At the ωB97M-V/SMD//B3LYP-D4 level, the third transition state in the aqueous cleavage of the Zn-O bond of Zn(OH)(H2O)2-OZn(OH)(H2O)2 (a cluster model of an oxide of In, Ga, Zn or Sn, such as IGZO or ITO) by H2PO4⁻ (3 further explicit waters, etchant at 1 mol/L, a path on which the metal first binds the new group; at this point: Zn-O breaks) shows a leaving O atom charge (IAO) of -0.86 e.
According to DFT-HSE06, a Ga_Al-Ga_Al pair in alpha-Al₂O₃ (charge -1, spin 1/2, about C1 symmetry, nucleus: O with 3 Al at 1.81 to 1.92 Å and 1 Ga at 1.98 Å, 1.98 Å from the atom with the most spin) (remark: this charge is never the stable one) has a ¹⁷O HFC principal value Aii (lowest in magnitude) of -145 MHz, a principal component of A(¹⁷O) with the second-largest magnitude of -145 MHz, a largest-magnitude principal value of the ¹⁷O hyperfine tensor of -190 MHz and a core contribution to the ¹⁷O Fermi contact term of 9.76 MHz.
According to RPBE//rev-vdW-DF2, the surface reaction AlCl₃* → AlCl₂* + Cl* on aluminum-terminated RuAl(100) precovered with 2.5 acac/nm² (1.61 nm² cell, acac: acetylacetonate) (remark: the saddle has no imaginary mode on a rigid slab; it binds differently on the clean surface; the clean surface's cell may differ in width; the clean surface's value is doubtful) has a transition-state energy relative to that on the clean surface, both referenced to the gas phase of 0.79 eV.
At the ωB97M-V//ωB97X-D3(BJ) level, the gas-phase dissociative ionization e⁻ + CoH(iPr-amd) → Co(iPr-amd)⁺ + H + 2 e⁻ (iPr-amd: N,N'-diisopropylacetamidinato) (remark: not checked against measurements) shows a thermochemical reaction threshold ΔE(0 K) of 8.95 eV.
At the r2SCAN+rVV10//rev-vdW-DF2 level, the loss of one H atom from adsorbed Hf(NH₂)F to the Hf/N-terminated HfN(100) surface, leaving Hf(NH)F* and H* (remark: the same calculation in rev-vdW-DF2 missed its lab check; the barrier may be too low, as DFT didn't follow the whole path) shows an Ea from the adsorbed reactant of 0.87 eV.
At the RPBE//r2SCAN+rVV10 level, the etch step (*O)3SiCl + H2O(g) → (*O)2SiCl(OH) + *OH (H2O breaking the Si-O back bond) on α-cristobalite SiO₂(101) surface with a coverage of 4.9 Cl/nm² (1.63 nm² cell) (remark: not checked against measurements) shows an energy of adsorption before reaction (negative = favourable) of 0.20 eV and an energy of the product state with respect to the non-interacting reactants of 0.43 eV.
According to DFT-r2SCAN, an O atom (bonded to 3 Ga; 2.82 Å from the defect) at an O vacancy with one H 4.3 Å away (charge +1; as H on metal; the missing O was bonded to 1 In and 2 Ga; the metals nearest to the vacant site are Ga at 1.9 Å, In at 2.0 Å, Ga at 2.3 Å, In at 2.9 Å and Ga at 3.5 Å) in In-Ga-O in the amorphous phase (In:Ga at. ratio 1:2) (remark: such values missed their lab check; a learned potential made the glass) has a C_Q(¹⁷O) of 6.55 MHz and a η (EFG) of 0.36.
According to LDA on r2SCAN+rVV10 geometries, a zero-bias MIM junction of FE HfO₂(001) (Pca2_1) with Ag(111) on both sides (8 cation planes thick, fcc Ag strained to fit the film, abrupt single-domain model, polarization counted from cubic fluorite) (remark: the same calculation in r2SCAN+rVV10 missed its lab check; includes any change in the interface's bonding) has an electron barrier with polarization pointing away from the electrode minus that with it pointing toward the electrode of 0.07 eV.
According to r2SCAN molecular dynamics, the recoil ejection of In from the surface of bare InAs(110) (kick along the outward normal to the In atom, which has 3 In-As bonds to the surface and lies 0.72 Å below the highest atom, 1.57 nm² cell at 0 K, one trajectory after a recoil of 6.49 eV) has a normal kinetic energy of the In atom at 16.28 fs of 5.95 eV, a normal kinetic energy of the In atom at 33.99 fs of 4.90 eV, a normal kinetic energy of the In atom at 50.29 fs of 4.00 eV, a normal kinetic energy of the In atom at 71.73 fs of 3.55 eV, a normal kinetic energy of the In atom at 94.18 fs of 3.25 eV and a normal kinetic energy of the In atom at 113.84 fs of 2.89 eV.
According to DFT-r2SCAN, an O atom (bonded to 2 In and 2 Zn; 3.80 Å from the defect) at an O vacancy holding two H (charge +2; as one H on metal and a hydroxyl; the missing O was bonded to 4 In; nearest metals In at 1.9 Å, In at 2.0 Å, In at 2.4 Å, In at 2.6 Å and In at 3.3 Å) in In-Zn-O in the amorphous phase (In:Zn at. ratio 2:1) (remark: such values missed their lab check; a learned potential made the glass; includes a lasting rearrangement of the glass) has a C_Q(¹⁷O) of -2.80 MHz and a η (EFG) of 0.51.
According to r2SCAN+rVV10, the band of the N-H stretch of weakly hydrogen-bonded NH2 bonded to Hf and Si (the higher in wavenumber of 2 such; one mode per cell) at the reacting site after the step N-H* + HfBr4 → N-HfBr3* + HBr on NH₂/NH-terminated β-Si₃N₄(0001) (6.0 NH₂ nm⁻², 6.0 NH nm⁻²) (1.5 nm² cell) (remark: such values missed their lab check in r2SCAN+rVV10; the product may have lower forms) has a harmonic frequency ω of 3518 cm-1 and a harmonic vibrational frequency upon H-to-D isotopic substitution of 2576 cm-1.
At the ωB97X-D3(BJ) level, the homogeneous gas reaction in which WHBr₄ and SiH₄ swap ligands to yield WH₂Br₃ and SiH₃Br shows a reaction entropy ΔSr (298 K, 1 bar) of 32.1 J/(mol K) and a ΔZPVE from reactants to products of 0.7 kJ mol⁻¹.
At the r2SCAN+rVV10 level, the reaction Zr(NMe3)* + 4 F* → Zr vacancy + ZrF4(NMe3)(g) at a top Zr atom (originally bonded to 6 F; already out on the surface, 6.4 Å from its lattice site) on F-covered monoclinic ZrO₂(1̄11), 18.0 F atoms/nm² (in a rebuilt form of the surface, 1.33 nm² cell) (remark: not checked against measurements; the surface has many rebuilt forms, and lower ones may exist; the surface is metastable, as it has a lower form) shows an energy change on desorption of the etch product of 3.14 eV.
According to DD-PBE0 on HSE06 geometries, an Ag_Zn-Li_Zn pair in B4 ZnO (charge -1, spin 1/2, about Cs symmetry, nucleus: O with 2 Zn at 1.92 Å, 1 Ag at 2.02 Å and 1 Li at 2.09 Å, 2.02 Å from the atom with the most spin) has a ¹⁷O Fermi contact term of -25.3 MHz, a ¹⁷O anisotropic HFCC A_aniso (A∥ = A_iso + 2A_aniso) of -41.9 MHz, a CQ(¹⁷O) of -4.75 MHz and a Voronoi atomic spin population ρ of 0.254 electrons.
According to r2SCAN-D4//ωB97X-D3(BJ), the product complex of the gas-phase reaction Hf(N(CH3)2)3Cp + HOSiH2OSiH2OH → Hf(OSiH2OSiH2OH)(N(CH3)2)2Cp + HN(CH3)2 (singlet; path: direct proton transfer from the second OH; second reactant: a molecular model of a pair of neighbouring silanols; surface modeled: silica) (remark: not checked against measurements) has a ΔH_298 with respect to the isolated reactants of -178.3 kJ mol⁻¹.
At the HSE06 on r2SCAN+rVV10 geometries level, polar o-Hf₀.₅Zr₀.₅O₂ with 6.25% of the cations replaced by Ce ((001) film at +3% biaxial strain, one quasi-random Hf15Zr15Ce2O64 cell, uniform polarization reversal through the tetragonal structure) (remark: not checked against measurements; the path passes a structure below both polar states; the tetragonal structure is no minimum here, so the path may pass by others) shows an activation barrier for ferroelectric switching of 29.1 meV per formula unit.
According to r2SCAN with a full core hole, an O atom (neighbours Ga at 1.96 Å (which has 5 O), Zn at 2.06 Å (5 O), In at 2.11 Å (5 O), In at 2.32 Å (5 O); 2.42 Å from the defect) at an O vacancy (charge +2; the missing O was bonded to 2 In, 1 Ga and 1 Zn; nearest metals In at 2.1 Å, Ga at 2.2 Å, In at 2.3 Å, Zn at 2.6 Å and In at 3.2 Å) in amorphous In-Ga-Zn-O (In:Ga:Zn = 2:3:1) (1 eV broadening, energy scale calibrated to ZnO's measured peak) (remark: such values missed their lab check; a learned potential made the glass) has an O K-edge onset energy (σ = 0.25 Mb) of 531.90 eV, a centre of gravity of the oxygen K-edge X-ray absorption spectrum over 528–548 eV of 538.37 eV, a photon energy of the 1st of 2 absorption maxima at the oxygen K edge of 535.0 eV and an O K-edge XAS peak position (peak 2 of 2) of 537.5 eV.
According to DFT-r2SCAN, InN (P63mc) with O on 6.25% of the N sites (2.0×10²¹ cm⁻³) (periodic array of neutral dopants, at the undoped r2SCAN lattice, no spin-orbit coupling) (remark: the same calculation in HSE06 missed its lab check) has a Fermi energy measured from the top of the valence band of 1.929 eV, a blue shift of the absorption edge of 2.128 eV, an electron optical mass of 0.576 m_0 and a Drude plasma frequency of 2.19 eV.
According to ωB97M-V/SMD//B3LYP-D4, the wet-etch step in which HF in water breaks the Al-Sb bond of the AlSb cluster model AlCl₂(H₂O)-SbH₂ (3 further explicit waters, etchant at 1 mol/L, a path on which the metal first binds the new group) (remark: this method missed its lab check; includes the metal's uptake of water; the metal may hold too few waters) has an electronic energy ΔE of the prereaction complex referenced to the free reactants of -54.1 kJ mol⁻¹, a ΔEel(separated reactants → TS1, Al–F formation + H transfer) of -35.4 kJ mol⁻¹, a ΔE_elec (separated reactants → INT, bond intact, new metal-bound group other than H2O) of -82.4 kJ mol⁻¹, an electronic energy of the second transition state (Al–Sb bond breaking with 2 hydrogen transfers) with respect to the isolated reactants of -39.5 kJ mol⁻¹ and an electronic energy of the product complex relative to the isolated reactants of -173.4 kJ mol⁻¹.
At the r2SCAN ΔSCF level, a Zn atom (neighbours O at 1.86, 2.07 and 2.14 Å; H at 1.61 Å; nearest metal Ga at 2.77 Å; 1.61 Å from the defect) at interstitial H (charge -1; as H on metal; nearest metals Zn at 1.6 Å, Zn at 1.8 Å, Zn at 3.1 Å, Zn at 3.2 Å and Ga at 3.3 Å) in Ga-Zn-O in the amorphous phase (Ga:Zn at. ratio 1:5) (remark: not checked against measurements; a learned potential made the glass; usually not the lowest form at this charge; without the cell's charged background, about 0.2 eV higher per unit of positive charge) shows a Zn 2p core-level binding energy shift relative to the Zn average in the defect-free film of -0.11 eV.
At the rev-vdW-DF2 level, a bilayer of α-In2Se3-type In2Te3 (fourfold side down) in AbBcA AcCbA stacking (sites lettered from the bottom, anions in capitals) (remark: not checked against measurements; rough, as the gap is nearly or fully closed; a layer's own planes slip at some shifts, so it may keep its form only by symmetry; sensitive to the choice of valence shells) shows an energy of this stacking minus that of AbBcA BaAcB stacking of 123.40 meV per unit cell and a vdW gap d_vdW (atomic plane to atomic plane) of 4.110 Å.
According to HISS + transition-state theory with a kT/h prefactor, a Ga dangling bond (backed by three N) near the interface of SiO2 on the polar faces of GaN (0.7 Å into the GaN from interface 1, the Ga face, (0001), of GaN against SiO2, total charge 0, reaction: Ga-H → bare Ga + H on a nearby anion) (remark: one path at one site in one model; more than one step, with one saddle converged; not checked against measurements) has a log₁₀ of the forward reaction rate (s⁻¹) including zero-point energy at 125 °C of -20.8, a log₁₀ of the forward reaction rate (s⁻¹) including zero-point energy at 400 °C of -6.8, a log10(k_rev/s⁻¹) with zero-point energy correction at 125 °C of 6.3 and a log10(k_rev/s⁻¹) with zero-point energy correction at 400 °C of 9.2.
At the LDA on r2SCAN+rVV10 geometries level, a free-standing (101) slab of tetragonal (P42/nmc) HfO₂ with 6 cation layers (indexed on a 3.6 × 3.6 × 5.2 Å cell, with 2 H2O taken up on each face, doped with 2 N for O and 1 O vacancy per 45 Å² cell, dopants in the second cation layer at the face with the lower vacuum level before doping) (remark: not checked against measurements; includes the doped film's leaving its phase) shows an energy of solution of nitrogen from NH₃, releasing H₂O of 2.531 eV per N.
At the HSE06 on r2SCAN geometries level, Si₃Ge:Se (P-4m2, [Se] = 7.5×10²⁰ cm⁻³, 6.25% of Ge sites) (ordered alloy, periodic array of neutral dopants, at the undoped r2SCAN lattice, no spin-orbit coupling) (remark: not checked against measurements; its carriers are neither clearly free nor bound) shows a theoretical average in-gap impurity band energy relative to the VBM of 0.94 eV, a theoretical offset from the valence band maximum to the bottom of the in-gap dopant band of 0.54 eV, a theoretical energy above the VBM of the top of the impurity band in the bandgap of 1.16 eV, an electron filling of the in-gap dopant band of 98 %, a dopant (Se) contribution to the in-gap defect band of 12 % and an in-gap IB weight on the NN atoms of Se of 34 %.